Calculated properties

Crystal	Case	Method	Remark	Result
bulk SnO2 (P42/mnm) in which Mn substitutes for 4.17 mol% of the Sn (dopant density 1.1×10²¹ cm⁻³)	periodically repeated neutral dopants, lattice constants fixed at the undoped r2SCAN values, no SOC	HSE06 on r2SCAN geometries	not checked against measurements	dopant scattering potential for electrons (rms matrix element times cell volume, between states 0.65 Å⁻¹ apart and 1.50 eV from the band edge) 93 eV Å³
otherwise clean silicon (001)-(2×1) surface	reaction SnH2* → Sn* + H2(g) (elimination from an adsorbed fragment; the group's H leaves with one of its own H atoms) bridging the two atoms of one dimer (Si and Si), cell cross-section 2.36 nm² parallel to the surface	HSE06-D3(BJ)//r2SCAN+rVV10	not checked against measurements	reaction energy (to the separated products) 0.22 eV
bilayer of ZrSSe (S-Zr-Se from the bottom) with its upper layer shifted 5/12 of the cell's long diagonal from AbC CaB stacking	stacking letters run upward from the bottom, anion sites capitalized, AbC AbC falls at 1/3	r2SCAN+rVV10	not checked against measurements	energy relative to AbC AbC stacking 11.84 meV per unit cell; interlayer spacing between the facing atomic planes 3.119 Å; electrostatic potential step (vacuum above minus below) -125.7 mV
amorphous form of In2O3	O atom (neighbours In at 2.06 Å (which has 5 O), In at 2.07 Å (5 O), In at 2.07 Å (6 O); 2.51 Å from the defect) at an O vacancy (charge 0; the missing O was bonded to 4 In; nearest metals In at 1.9 Å, In at 2.0 Å, In at 2.4 Å, In at 2.5 Å and In at 3.6 Å)	r²SCAN	such values missed their lab check; a learned potential made the glass; it may ionize in a larger cell	quadrupole coupling C_Q of ¹⁷O 5.70 MHz; field-gradient asymmetry η 0.40
wet-etch step in which aqueous HF2⁻ breaks the Si-O bond of the SiO2 cluster model Si(OH)3-OSi(OH)2F	3 additional explicit water molecules, 1 M etchant, associative mechanism	ωB97M-V/SMD//B3LYP-D4	this method missed its lab check	gas-phase electronic part of the Gibbs energy barrier at 25 °C 15.7 kJ/mol; continuum solvation part of the Gibbs energy barrier at 25 °C 26.4 kJ/mol; zero-point part of the Gibbs energy barrier at 25 °C 2.2 kJ/mol; thermal enthalpy part of the Gibbs energy barrier at 25 °C -1.3 kJ/mol; entropic (-TΔS) part of the Gibbs energy barrier at 25 °C 2.5 kJ/mol
a-In-Ga-O (cation ratio In:Ga = 1:2)	In atom (with a share of the trapped electrons; neighbours O at 2.12, 2.18, 2.20 and 2.26 Å; nearest metal In at 2.92 Å; 3.71 Å from the defect) at interstitial H (charge -1; as a hydroxyl; nearest metals In at 2.5 Å, In at 2.5 Å, In at 2.5 Å, Ga at 2.9 Å and Ga at 3.1 Å)	r²SCAN	a learned potential made the glass; metals trap two of the electrons, and in HSE06 such forms are almost never as stable as charge +1; includes a lasting rearrangement of the glass	gain of s electrons in the atom's sphere (relative to the same atom without the defect) 0.07
Al/Al(111), single adatom at a B-type step with alternating Al and W edge atoms	-	transition-state theory on PBEsol with r2SCAN+rVV10's prefactor	the same calculation in r2SCAN+rVV10 missed its lab check on barriers; the added element's arrangement is assumed	rate per path of descending the step by a hop (25 °C) 9.5e+10 s⁻¹
amorphous SiOₓ with x = 1.75 (modelled as Si40O70)	reaction Si-O + H2 → Si-H + H-O of one molecule with one Si-O bond, at one 1.62 Å bond picked as typical, with the attacked Si bonded to 4 O, and the leaving O to 2 Si at an angle of 125° to the bond	rev-vdW-DF2 on r2SCAN+rVV10 geometries	barely checked against measurements; the glass is a bond-switching model; probably about 0.2 eV too low, to judge by coupled cluster on molecules	transition-state energy (relative to the free gas and the empty glass) 2.62 eV; activation barrier (from the molecule's lowest state beside the bond) 2.11 eV